Computed values

With DFT-r2SCAN, we obtain for TiPtGe (P21/m) a volume of 15.6 Å³/atom.
With DFT-r2SCAN, we obtain for RaAs2O6 (P-31m) a volume of 14.1 Å³/atom.